Simulation summary

| formula | system | functional | C–N bond length in the reactant state, before scission [angstrom] |
|---|---|---|---|
| otherwise hydrogen-terminated diamond(110) | reaction NH2* → NH2(g) (desorption of a radical) at a surface C atom, neighbouring C atom carrying H, lateral cell area 1.07 nm² | r2SCAN+rVV10 | 1.50 |